DFT results

compound  space group  method  formation energy [eV/atom]
WNi3Cu2  P4/mmm  AM05  0.02